Relaxed structures from a DFT study of interstitial H at the perfect screw dislocation in BN (F-43m)

They can include metastable forms and reference structures, such as a clean host or a free molecule. Learned potentials proposed many of the starting structures, and made any amorphous part.

The defect in the dipole's cell (B288HN288, charge -1), relaxed in r2SCAN:
577
Lattice="13.5706 -12.5353 1.2763 13.1723 12.5353 -1.2763 0 0 10.2107" pbc="T T T"
N 7.886 5.993 -0.608
B 9.379 6.5 -0.479
N 9.382 8.044 -0.455
N 10.88 3.884 -0.354
N 16.786 6.028 -0.355
B 18.266 6.557 -0.427
N 15.319 3.928 -0.273
B 12.357 4.418 -0.311
B 16.791 4.466 -0.326
N 12.35 5.98 -0.334
B 13.824 6.517 -0.309
N 13.818 8.08 -0.283
B 10.857 8.575 -0.338
B 15.286 8.619 -0.277
N 13.874 1.821 -0.157
B 15.334 2.363 -0.192
N 10.858 10.128 -0.25
N 15.268 10.186 -0.198
B 12.307 10.674 -0.167
B 9.505 0.194 0.009
B 25.094 0.219 0.019
B 2.74 0.283 0.025
B 13.914 0.252 -0.02
N 8.151 -0.385 0.245
B 7.047 0.389 0.243
N 2.707 1.851 0.169
N 11.045 -2.4 0.252
B 4.157 2.399 0.251
N 4.159 3.953 0.339
N 9.574 -4.482 0.457
B 19.951 -3.893 0.5
N 19.95 -2.337 0.451
B 8.083 -1.858 0.481
N 7.129 1.865 0.505
B 22.023 2.328 0.497
N 22.011 3.898 0.524
B 5.637 4.478 0.455
B 7.133 6.537 0.598
B 6.575 -3.898 0.769
N 6.572 -2.334 0.816
B 21.461 -1.857 0.782
N 20.504 1.871 0.791
B 8.649 2.332 0.791
N 8.641 3.892 0.762
B 19.011 4.482 0.827
N 10.126 5.966 0.844
N 19.011 6.036 0.805
N 5.088 -4.416 0.868
N 17.532 3.954 0.94
B 10.131 4.41 0.864
B 11.605 6.497 0.92
B 16.042 6.542 0.944
N 11.604 8.054 0.949
N 21.527 -0.385 1.032
B 20.423 0.389 1.022
B 17.537 2.393 1.023
N 13.104 3.903 0.998
B 14.575 4.441 0.993
N 14.568 6.005 0.967
N 16.035 8.106 0.967
B 13.071 8.594 1.004
B 3.552 -1.808 1.085
N 11.66 1.796 1.078
N 16.079 1.849 1.106
B 13.121 2.336 1.078
N 13.06 10.157 1.085
B 14.511 10.702 1.122
B 16.113 0.281 1.246
N 10.288 -0.32 1.341
N 14.667 -0.264 1.295
N 25.855 -0.294 1.251
N 3.498 -0.235 1.254
N 19.069 -0.209 1.28
B 11.715 0.223 1.263
B 22.881 0.188 1.273
B 0.546 0.252 1.297
B 4.921 0.324 1.333
B 14.707 -1.832 1.426
N 11.864 -10.739 1.481
B 13.316 -10.198 1.478
B 13.264 -3.938 1.547
N 13.249 -2.375 1.466
N 17.689 -2.328 1.538
B 10.297 -1.879 1.525
N 4.905 1.879 1.524
N 13.301 -8.63 1.558
B 14.767 -8.091 1.561
N 14.763 -6.528 1.586
B 11.798 -6.036 1.635
B 16.237 -5.99 1.608
N 11.795 -4.475 1.605
N 16.23 -4.429 1.583
B 17.709 -3.895 1.621
B 19.163 -1.792 1.564
N 22.802 1.777 1.615
B 10.326 -8.125 1.695
N 10.32 -6.562 1.713
N 8.835 -2.418 1.703
B 6.365 2.412 1.706
N 19.212 -6.508 1.753
B 8.828 -3.95 1.776
N 6.387 3.945 1.78
N 20.705 -4.448 1.866
B 7.885 4.44 1.949
B 21.255 4.437 1.887
N 7.886 5.991 1.945
B 7.329 -5.997 1.956
N 7.33 -4.44 1.961
B 22.205 -3.952 2.051
N 22.215 -2.424 2.123
B 19.744 2.405 2.129
N 19.759 3.948 2.057
B 9.379 6.498 2.072
B 18.265 6.556 2.125
N 9.382 8.041 2.094
B 4.338 -3.897 2.203
N 9.427 1.778 2.227
N 10.88 3.884 2.199
B 12.356 4.418 2.242
B 16.789 4.466 2.227
N 12.35 5.98 2.218
N 16.785 6.028 2.199
B 13.824 6.517 2.244
B 10.857 8.575 2.212
N 4.319 -2.326 2.282
B 23.674 -1.884 2.304
B 5.786 -1.794 2.251
N 18.279 1.875 2.304
B 10.896 2.315 2.279
N 15.318 3.929 2.28
N 13.818 8.08 2.269
B 15.286 8.619 2.276
N 10.857 10.127 2.299
N 13.873 1.821 2.395
B 15.332 2.363 2.36
N 15.268 10.186 2.355
B 12.306 10.674 2.384
N 1.303 -0.265 2.531
N 23.666 -0.326 2.492
N 5.696 -0.205 2.533
B 13.913 0.251 2.531
B 18.298 0.315 2.488
N 12.47 -0.292 2.58
N 16.864 -0.238 2.565
B 9.505 0.194 2.561
B 25.088 0.219 2.569
B 2.74 0.283 2.578
N 14.075 -10.714 2.711
B 15.526 -10.169 2.745
N 15.46 -2.35 2.745
B 12.499 -1.859 2.719
B 16.922 -1.809 2.736
N 2.707 1.85 2.722
B 11.093 -10.223 2.834
N 15.515 -8.605 2.826
N 14.01 -4.453 2.835
B 15.481 -3.915 2.826
N 11.044 -2.401 2.804
N 8.15 -0.385 2.798
B 7.047 0.388 2.796
B 4.157 2.398 2.804
N 11.077 -8.649 2.912
B 12.549 -8.117 2.867
B 16.983 -8.065 2.879
N 12.543 -6.552 2.889
N 16.982 -6.508 2.907
B 14.016 -6.016 2.862
B 11.049 -3.958 2.892
N 4.158 3.952 2.891
B 9.572 -6.036 3.035
B 18.463 -5.98 2.98
N 9.573 -4.485 3.009
N 18.459 -4.422 2.957
N 19.945 -2.343 3.002
B 8.083 -1.858 3.034
B 5.637 4.477 3.008
B 19.95 -3.9 3.055
N 7.129 1.865 3.058
B 22.018 2.323 3.052
N 22.01 3.892 3.076
N 8.082 -6.539 3.164
B 7.132 6.535 3.151
B 6.575 -3.899 3.321
B 21.461 -1.863 3.343
N 20.501 1.862 3.338
B 8.649 2.332 3.344
N 8.641 3.893 3.315
N 5.088 -4.417 3.421
N 6.572 -2.334 3.369
B 10.131 4.41 3.417
B 19.011 4.473 3.378
N 10.125 5.967 3.396
N 19.012 6.029 3.354
N 17.531 3.95 3.491
B 14.574 4.441 3.546
N 14.568 6.005 3.52
B 11.605 6.498 3.473
B 16.042 6.541 3.496
N 11.603 8.054 3.501
N 16.035 8.106 3.52
B 3.551 -1.808 3.638
N 21.522 -0.392 3.585
B 20.417 0.38 3.596
N 11.66 1.796 3.631
B 13.121 2.336 3.631
B 17.535 2.389 3.58
N 13.104 3.903 3.551
B 13.07 8.595 3.557
N 13.059 10.157 3.636
N 16.076 1.848 3.658
B 14.511 10.702 3.675
N 14.66 -0.266 3.843
N 25.852 -0.295 3.8
N 3.498 -0.235 3.807
N 19.061 -0.214 3.827
B 11.715 0.223 3.816
B 22.875 0.186 3.834
B 0.544 0.251 3.848
B 16.104 0.278 3.797
N 10.287 -0.32 3.894
B 4.921 0.324 3.886
N 11.861 -10.741 4.033
B 13.315 -10.2 4.031
N 13.247 -2.376 4.018
B 14.703 -1.834 3.978
N 13.299 -8.632 4.11
B 14.766 -8.093 4.113
N 14.761 -6.53 4.139
N 16.228 -4.431 4.135
B 13.262 -3.94 4.1
N 17.683 -2.331 4.09
B 10.296 -1.88 4.078
B 19.16 -1.799 4.12
N 4.905 1.879 4.077
B 10.324 -8.128 4.248
B 11.797 -6.038 4.187
B 16.235 -5.992 4.16
N 11.793 -4.477 4.157
B 17.707 -3.898 4.174
N 22.799 1.771 4.165
N 10.318 -6.565 4.265
N 19.211 -6.51 4.305
B 8.827 -3.951 4.328
N 8.835 -2.419 4.255
B 6.365 2.412 4.259
N 6.387 3.946 4.333
N 20.704 -4.451 4.417
B 21.252 4.435 4.441
B 7.329 -6.001 4.507
N 7.33 -4.443 4.513
B 7.885 4.441 4.503
N 7.886 5.993 4.498
B 22.207 -3.957 4.601
N 19.756 3.948 4.607
B 9.379 6.5 4.626
N 9.382 8.042 4.648
N 22.217 -2.439 4.665
B 19.738 2.402 4.692
B 18.266 6.554 4.676
B 4.337 -3.897 4.755
N 4.319 -2.326 4.835
B 5.786 -1.794 4.803
N 9.427 1.778 4.78
B 10.896 2.315 4.832
N 10.88 3.884 4.752
N 15.319 3.928 4.833
B 12.356 4.418 4.795
B 16.79 4.464 4.78
N 12.35 5.98 4.771
N 16.786 6.027 4.751
B 13.823 6.518 4.796
N 13.817 8.081 4.822
B 10.856 8.576 4.766
B 15.285 8.62 4.829
B 23.674 -1.885 4.855
N 13.873 1.82 4.948
N 18.273 1.87 4.854
B 15.333 2.362 4.914
N 10.857 10.127 4.852
N 15.268 10.186 4.907
B 12.305 10.675 4.937
N 23.672 -0.331 5.04
B 18.28 0.293 5.039
N 1.302 -0.265 5.083
N 12.47 -0.293 5.133
N 5.696 -0.205 5.086
N 16.84 -0.241 5.106
B 9.505 0.194 5.114
B 25.086 0.216 5.121
B 2.739 0.283 5.13
B 13.912 0.251 5.084
N 14.073 -10.715 5.264
B 15.525 -10.17 5.298
N 15.453 -2.354 5.296
B 12.499 -1.859 5.272
B 16.91 -1.812 5.285
B 7.047 0.388 5.349
N 2.706 1.85 5.274
B 11.087 -10.227 5.388
N 15.514 -8.606 5.379
B 12.547 -8.119 5.42
B 16.982 -8.066 5.432
N 12.542 -6.554 5.442
B 14.015 -6.018 5.415
N 14.007 -4.455 5.387
B 11.048 -3.958 5.445
B 15.477 -3.917 5.378
N 11.044 -2.402 5.357
N 8.151 -0.385 5.35
B 4.156 2.398 5.356
N 4.158 3.952 5.444
N 11.074 -8.652 5.465
N 16.98 -6.509 5.459
B 18.462 -5.98 5.533
N 18.456 -4.425 5.51
N 19.938 -2.348 5.544
B 9.571 -6.037 5.588
N 9.573 -4.485 5.562
B 19.948 -3.899 5.605
B 8.083 -1.859 5.587
N 7.129 1.865 5.611
B 21.998 2.321 5.618
N 22.008 3.895 5.631
B 5.637 4.478 5.561
N 8.082 -6.54 5.716
B 7.132 6.54 5.704
B 6.575 -3.899 5.873
N 6.572 -2.335 5.921
B 21.464 -1.858 5.875
N 20.49 1.877 5.893
B 8.649 2.333 5.896
N 8.641 3.893 5.868
B 19.011 4.478 5.93
N 10.125 5.968 5.949
N 19.012 6.032 5.905
N 5.088 -4.418 5.972
N 17.533 3.95 6.044
B 10.131 4.411 5.97
B 11.605 6.498 6.026
B 16.042 6.541 6.049
N 21.536 -0.423 6.093
B 17.541 2.386 6.131
N 13.104 3.903 6.103
B 14.575 4.441 6.099
N 14.568 6.005 6.072
N 11.603 8.055 6.054
N 16.035 8.106 6.072
B 13.07 8.595 6.11
B 3.551 -1.808 6.19
B 20.391 0.364 6.243
N 11.66 1.796 6.184
N 16.079 1.847 6.212
B 13.121 2.336 6.184
N 13.059 10.158 6.19
B 14.51 10.703 6.227
N 18.985 -0.245 6.326
B 16.103 0.277 6.348
N 10.288 -0.32 6.447
N 14.66 -0.266 6.399
N 25.853 -0.296 6.353
N 3.497 -0.235 6.359
B 11.715 0.223 6.369
B 22.85 0.168 6.394
B 0.543 0.251 6.401
B 4.921 0.324 6.439
B 14.702 -1.834 6.531
N 11.857 -10.743 6.586
B 13.311 -10.201 6.584
N 13.247 -2.377 6.571
N 17.671 -2.34 6.639
B 10.297 -1.88 6.63
B 19.133 -1.791 6.641
N 4.905 1.879 6.63
N 13.298 -8.633 6.663
B 14.765 -8.093 6.666
N 14.76 -6.531 6.691
B 11.796 -6.038 6.74
B 16.234 -5.993 6.713
N 11.793 -4.477 6.71
N 16.225 -4.434 6.688
B 13.262 -3.94 6.653
B 17.703 -3.9 6.726
N 22.786 1.771 6.727
B 10.321 -8.129 6.802
N 10.318 -6.564 6.818
N 8.835 -2.418 6.808
B 6.365 2.412 6.812
N 19.211 -6.508 6.858
B 8.828 -3.951 6.881
N 6.387 3.946 6.886
N 20.704 -4.445 6.97
B 21.255 4.445 6.993
B 7.329 -5.999 7.059
N 7.33 -4.442 7.065
B 7.885 4.442 7.055
N 7.886 5.994 7.051
B 22.207 -3.949 7.158
N 22.222 -2.434 7.226
B 19.755 2.429 7.248
N 19.756 3.964 7.163
B 9.379 6.501 7.179
B 18.266 6.556 7.229
N 9.383 8.043 7.203
B 4.338 -3.897 7.307
N 9.427 1.778 7.332
N 10.88 3.884 7.305
B 12.356 4.418 7.348
B 16.791 4.465 7.332
N 12.35 5.98 7.324
N 16.787 6.027 7.303
B 13.824 6.518 7.349
B 10.856 8.576 7.32
N 4.319 -2.326 7.387
B 23.673 -1.883 7.41
B 5.786 -1.794 7.355
H 20.366 0.435 7.413
N 18.287 1.87 7.409
B 10.897 2.316 7.385
N 15.32 3.928 7.385
N 13.818 8.081 7.375
B 15.285 8.62 7.381
N 10.858 10.128 7.408
N 13.874 1.82 7.501
B 15.334 2.362 7.466
N 15.268 10.186 7.46
B 12.305 10.675 7.491
N 1.302 -0.264 7.636
N 23.677 -0.329 7.6
N 5.696 -0.205 7.638
B 13.913 0.251 7.638
B 18.28 0.296 7.579
N 12.471 -0.292 7.686
N 16.848 -0.241 7.67
B 9.505 0.194 7.667
B 25.087 0.216 7.673
B 2.739 0.283 7.683
N 14.072 -10.714 7.816
B 12.499 -1.858 7.825
B 16.915 -1.811 7.84
N 2.706 1.851 7.827
B 11.079 -10.23 7.943
B 15.524 -10.17 7.85
N 15.514 -8.606 7.932
N 14.008 -4.454 7.94
B 15.478 -3.916 7.931
N 11.045 -2.401 7.91
N 15.455 -2.352 7.851
N 8.151 -0.385 7.903
B 7.047 0.389 7.901
B 4.156 2.399 7.909
N 11.073 -8.651 8.018
B 12.546 -8.12 7.972
B 16.983 -8.065 7.984
N 12.542 -6.553 7.994
N 16.982 -6.507 8.012
B 14.015 -6.017 7.967
B 11.049 -3.957 7.998
N 4.159 3.953 7.997
B 9.573 -6.033 8.14
B 18.464 -5.976 8.086
N 9.574 -4.483 8.114
N 18.459 -4.418 8.062
N 19.945 -2.326 8.1
B 8.083 -1.858 8.139
B 5.637 4.479 8.113
B 19.951 -3.885 8.156
N 7.129 1.865 8.163
B 22.006 2.352 8.186
N 22.016 3.913 8.185
N 8.083 -6.534 8.269
B 7.133 6.541 8.256
B 6.575 -3.898 8.426
B 21.468 -1.828 8.433
B 8.649 2.333 8.449
N 8.641 3.893 8.42
N 5.089 -4.417 8.525
N 6.572 -2.334 8.473
N 20.506 1.955 8.504
B 10.131 4.411 8.522
B 19.011 4.483 8.486
N 10.125 5.968 8.502
N 19.012 6.036 8.46
B 20.43 0.419 8.586
N 17.534 3.951 8.596
N 14.568 6.005 8.625
B 11.605 6.498 8.579
B 16.042 6.542 8.601
N 11.604 8.055 8.607
N 16.035 8.106 8.625
B 3.551 -1.808 8.742
N 21.559 -0.39 8.736
N 11.661 1.796 8.736
B 13.121 2.336 8.736
B 17.542 2.388 8.682
N 13.104 3.903 8.656
B 14.575 4.441 8.651
B 13.07 8.595 8.662
N 13.059 10.158 8.743
N 16.08 1.848 8.764
B 14.511 10.703 8.78
N 25.854 -0.294 8.908
N 3.498 -0.235 8.912
N 19.052 -0.203 8.934
B 11.716 0.223 8.922
B 16.109 0.279 8.905
N 10.288 -0.32 8.999
N 14.664 -0.265 8.954
B 22.877 0.182 8.952
B 0.544 0.252 8.954
B 4.921 0.324 8.991
N 11.858 -10.741 9.139
B 13.312 -10.2 9.135
N 13.249 -2.375 9.125
B 14.705 -1.833 9.085
N 13.299 -8.631 9.215
B 14.766 -8.092 9.218
N 14.762 -6.529 9.244
N 16.229 -4.429 9.241
B 13.263 -3.938 9.206
N 17.686 -2.326 9.194
B 10.297 -1.879 9.183
B 19.159 -1.773 9.209
N 4.905 1.879 9.182
B 11.798 -6.035 9.293
B 16.236 -5.99 9.266
N 11.795 -4.475 9.263
B 17.709 -3.892 9.278
N 22.804 1.786 9.284
B 10.326 -8.121 9.354
N 10.321 -6.559 9.371
N 19.212 -6.507 9.411
B 8.828 -3.949 9.434
N 8.836 -2.418 9.36
B 6.365 2.412 9.364
N 6.387 3.946 9.438
N 20.706 -4.443 9.523
B 21.254 4.45 9.549
B 7.33 -5.996 9.613
N 7.33 -4.44 9.618
B 7.885 4.441 9.607
B 22.207 -3.949 9.71
N 19.753 3.972 9.727
N 22.222 -2.428 9.786
B 19.758 2.431 9.79
B 4.338 -3.897 9.86
N 4.319 -2.326 9.94
B 5.786 -1.794 9.908
N 9.427 1.778 9.885
B 10.897 2.315 9.937
B 23.675 -1.884 9.964
N 18.282 1.883 9.964
B 18.3 0.322 10.135
N 1.303 -0.264 10.189
N 12.472 -0.292 10.239
N 23.681 -0.324 10.16
N 5.696 -0.205 10.191
N 16.863 -0.235 10.226
N 14.074 -10.714 10.369
B 15.525 -10.169 10.402
N 15.461 -2.349 10.403
B 12.5 -1.858 10.378
B 16.924 -1.805 10.392
B 11.091 -10.222 10.494
N 15.515 -8.605 10.484
B 12.549 -8.116 10.525
B 16.983 -8.064 10.537
N 12.544 -6.551 10.547
B 14.017 -6.015 10.52
N 14.01 -4.452 10.493
B 15.481 -3.913 10.484
N 11.078 -8.646 10.571
N 16.982 -6.507 10.565
B 18.464 -5.977 10.638
N 18.46 -4.419 10.615
B 11.05 -3.956 10.551
B 9.574 -6.032 10.694
N 8.083 -6.531 10.824
